Computed values

| formula | space group | system | functional | onset of strong absorption (10 per μm) [eV] | reflectance at 589 nm [%] | refractive index at 589 nm | extinction coefficient at 589 nm | refractive index at 193 nm | extinction coefficient at 193 nm | lab value |
|---|---|---|---|---|---|---|---|---|---|---|
| VBi2AsO8 | I-4, tetragonal | on the lattice of Y2VAsO8 | TASK | 2.870 | 17.82 | 2.461 | 0.000 | 2.355 | 0.984 | - |
| SrO | P6_3/mmc, hexagonal | - | DFT-r2SCAN | 4.261 | 10.77 | 1.977 | 0.000 | 1.784 | 0.936 | SrO (rock-salt, Fm-3m): refractive index = 1.87 (at 589 nm) |
| PtAgKF6 | P312, trigonal | - | DFT-PBEsol | 2.118 | 14.61 | 2.132 | 0.420 | 2.317 | 0.075 | - |
| CoCl3 | C2/m, monoclinic | - | DFT-HSE06 | 3.352 | 16.75 | 2.386 | 0.000 | 1.231 | 0.860 | - |
| AlLiRb2H6 | Fm-3m, cubic | - | DFT-PBEsol | 4.681 | 12.35 | 2.083 | 0.000 | 1.375 | 1.941 | - |
| LiAlSe2 | Aem2 | - | DFT-PBEsol | 3.436 | 20.37 | 2.645 | 0.015 | 2.204 | 1.938 | - |
| SeOCl2 | P2_1/m, monoclinic | at 2 GPa | r2SCAN+D3(BJ) | 3.503 | 16.05 | 2.337 | 0.000 | 1.190 | 0.711 | - |
| VSc2AsO8 | Amm2, orthorhombic | +2.25% biaxial strain in the (001) plane | RS-DDH | 6.133 | 9.406 | 1.885 | 0.000 | 2.678 | 0.493 | - |